First-principles data

## dissociative electron attachment to gas-phase AlHFCl yielding AlFCl⁻ + H
CCSD(T)//ωB97X-D3(BJ) results
remark: not checked against measurements
thermochemical threshold energy at 0 K: 1.43 eV

## amorphous In-Ga oxide (In:Ga = 1:1), O atom (neighbours Ga at 1.88 Å (which has 5 O), Ga at 2.02 Å (5 O), In at 2.20 Å (6 O), In at 2.23 Å (5 O)), defect-free, quenched sample 2, 1 eV broadening, energy scale calibrated to ZnO's measured peak
r²SCAN with half a core hole results
remark: such values missed their lab check; a learned potential made the glass
onset of the O K-edge absorption (where the cross-section reaches 0.25 Mb): 532.34 eV
centroid of the O K-edge absorption (over 528 to 548 eV): 538.98 eV
peak energy of the O K-edge absorption (1st of 3 peaks): 534.9 eV
peak energy of the O K-edge absorption (2nd of 3 peaks): 537.5 eV
peak energy of the O K-edge absorption (3rd of 3 peaks): 539.4 eV

## gas-phase dissociative ionization e⁻ + GaCpMe → GaCp⁺ + CH3 + 2 e⁻
B2GP-PLYP-D3(BJ)//ωB97X-D3(BJ) results
remark: not checked against measurements
thermochemical threshold energy at 0 K: 8.39 eV

## MoOCl$_{4}$ + BH$_{3}$ → MoH(BH$_{2}$O)Cl$_{4}$ (addition, gas phase)
PBE0-D3(BJ) on a saddle from the learned potential OrbMol-v2 results
remark: not checked against measurements; DFT didn't confirm this saddle
transition-state electronic energy relative to the separated reactants (singlet path, step 2 of 2): -21.8 kJ/mol